Crystal	Space group	Case	Method	Remark	Result	measured
Cs2SiSe4	P-1	gallium substituting for silicon, 1 in every 4 substituted	DFT (PBEsol)	-	lattice parameter a 7.357 angstrom; lattice parameter b 8.472 angstrom; c-axis length 9.649 angstrom; avg. dopant–NN distance (4 neighbors) 2.413 angstrom; relative change in mean atomic volume -0.812 %	-
HfZr2AlC4	Pmmm	neutral Zr-on-Hf antisite, 32-atom cell	DFT (r2SCAN)	-	DOS within ~0.4 eV of E_F 0.364 states/eV per atom	-
AuLiTe4	P2/c	(010) face, thickness t = 8.8 Å	PBE+D3(BJ)	-	ionization potential 4.16 eV	-
ReSTe	F-43m	(001) face, thickness t = 10.0 Å	DFT (PBEsol)	-	γ_surf 0.66 J m⁻²	-
Hg2AsI	R3m	-	DFT (PBE)	-	DOS within ~0.2 eV of E_F 0.082 states/eV per atom	-
ordered CdSe0.375S0.125Te0.5	P3m1	-	SevenNet-0 (machine-learned potential)	-	formation energy -0.54 eV/atom	-
titanium(IV) oxide	Pnma	-	LAK	-	computed VBM–CBM gap 3.68 eV	TiO2 (phase not stated): band gap 3.22 eV
ScInGaN3	Cm	-	DFT (PBEsol)	-	V/N 13.6 Å³ per atom	-
gallium monosulfide	P-6m2	sheet, number of layers: 1	GLLB-SC	-	computed direct gap E_g,dir 4.411 eV	bulk GaS (hexagonal layered, P63/mmc): smallest direct gap 3.1 eV
CoNiGe2Si2	R3m	(11-20) face, thickness t = 5.8 Å	DFT (PBEsol)	-	γ_surf 1.46 J m⁻²	-
Sn2SSeTe2	P3m1	neutral Te vacancy (site 1 of 2), 24-atom cell	DFT-LDA	-	DOS within ~0.4 eV of E_F 0.374 states/eV per atom	-
ordered Sn0.5Ge0.5SSe	P2/m	sheet, 2 layers thick	r2SCAN+D3(BJ)	-	electron affinity χ 5.58 eV	-
AgIn	P-6m2	-	LAK	-	DOS within ~0.4 eV of E_F 0.304 states/eV per atom	-
In2CTe	R3m	(11-20) face, thickness t = 5.9 Å	WC	doubtful: it includes the strain energy of another functional's geometry	γ_surf 0.65 J m⁻²	-
LaAsTe	Pnma	(010) face, thickness t = 6.2 Å	DFT (r2SCAN)	-	mean NN distance 2.906 angstrom; extent of the slab's atomic coordinates along the surface normal 4.357 angstrom; shortest nearest-neighbor distance 2.506 angstrom	-
NiTiCl6	R3	sheet, 2 layers thick	DFT-LDA	-	energy of cleavage 0.26 J m⁻²	-
TaNb4VN6	P-6	-	DFT (r2SCAN)	-	DOS within ~0.4 eV of E_F 0.196 states/eV per atom; formation energy referenced to the P-6 phases of Ta5VN6 and Nb5VN6 1.181 meV/atom	-
InGaAlAsSb2	C222	-	MACE-MPA-0 (machine-learned potential)	-	V/N 23.9 Å³ per atom	-
Ba8Bi2AsP	Amm2	-	DFT (PBE)	-	DOS within ~0.4 eV of E_F 0.610 states/eV per atom	-
NaTiNBr	R3m	-	DFT (PBE)	-	DOS within ~0.4 eV of E_F 0.434 states/eV per atom; spin polarization P close to the Fermi level 41.51 %; largest atomic spin magnetic moment 0.644 μB	-
L12 Ag3Au	Pm-3m	neutral nitrogen in an interstitial position, 32-atom supercell	DFT (PBE)	doubtful	DOS within ~0.4 eV of E_F 0.319 states/eV per atom	-
ordered Na1.5Li0.5CO3	Cm	-	DFT (PBE)	doubtful: it includes the strain energy of another functional's geometry	formation energy referenced to the C2/m phases of Na2CO3 and Li2CO3 18.79 meV/atom	-
elpasolite Rb2KVF6	-	-	DFT (PBEsol)	doubtful	DOS within ~0.4 eV of E_F 0.383 states/eV per atom; spin polarization P close to the Fermi level 100 %	-
HfTaO4	P4/mmm	-	DFT (PBEsol)	-	lattice parameter a 3.548 angstrom; c-axis length 4.930 angstrom; ρ_calc 11.33 g cm⁻³; mean NN distance 2.150 angstrom; mean nearest-neighbour (NN) distance of hafnium for a coordination number of 8 2.175 angstrom	-
ZnPTe3	C2/m	-	hybrid DFT (HSE06)	-	computed direct gap E_g,dir 1.031 eV	-
TaNb5N6	P-62m	-	DFT (r2SCAN)	-	DOS within ~0.4 eV of E_F 0.088 states/eV per atom	-
TiTaSi4	F222	niobium substituting for titanium, 1 in every 6 substituted	DFT (PBE)	-	lattice parameter a 4.815 angstrom; lattice parameter b 8.354 angstrom; c-axis length 8.637 angstrom; avg. dopant–NN distance (14 neighbors) 2.871 angstrom; relative change in mean atomic volume 0.339 %	-
copper monochloride	P42/ncm	sheet, 3 layers thick	DFT-LDA	-	electron affinity χ 3.93 eV	-
ordered Si1.5Ge0.5C	Imm2	(100) face, thickness t = 7.8 Å	DFT (PBEsol)	-	mean NN distance 1.960 angstrom; extent of the slab's atomic coordinates along the surface normal 7.874 angstrom; shortest nearest-neighbor distance 1.810 angstrom	-
CoGa3	P42/mnm	(100) face, thickness t = 15.7 Å	DFT-LDA	-	E_vac − E_F 4.67 eV	-
Hf2NbMoN4	P-6m2	neutral molybdenum-on-hafnium antisite defect, 32-atom supercell	DFT (PBEsol)	-	mean outward displacement of first-shell atoms from the defect site -0.024 angstrom; maximum host-atom displacement 0.065 angstrom	-
Nb3MoN4	Pmm2	-	DFT (PBE)	-	DOS within ~0.4 eV of E_F 0.247 states/eV per atom	-